r2SCAN+rVV10 predicts that Ba₆Te₃SeBr₂ (C2/m) has an enthalpy of formation of -2.10 eV atom⁻¹. r2SCAN+rVV10 gives SiCl₄ (P2₁/c) an enthalpy of formation of -1.50 eV atom⁻¹. r²SCAN gives TiRh₂Zn (P4/mmm) an enthalpy of formation of -0.81 eV atom⁻¹. r²SCAN predicts that Zr₆Ru₅Pd (Immm) has an enthalpy of formation of -0.67 eV atom⁻¹. r²SCAN predicts that Cs₂PtNpO₆ (I4/mmm) has an enthalpy of formation of -2.00 eV atom⁻¹. r²SCAN predicts that Sr₅In₂ (Ibam) has an enthalpy of formation of -0.38 eV atom⁻¹. r²SCAN predicts that MgRuO4 (P2/c) has an enthalpy of formation of -1.60 eV atom⁻¹. r²SCAN gives La₂YZrP₄ (P2/m) an enthalpy of formation of -1.74 eV atom⁻¹. r²SCAN gives TaBe12 (I4/mmm) an enthalpy of formation of -0.15 eV atom⁻¹. r²SCAN gives AuSb2Se (Pmmm) an enthalpy of formation of -0.05 eV atom⁻¹. r2SCAN+rVV10 gives Tl₂TcBr₂Cl₄ (I4/mmm) an enthalpy of formation of -1.09 eV atom⁻¹. r²SCAN gives Y6Sc2Zn (P42/mnm) an enthalpy of formation of 0.00 eV atom⁻¹.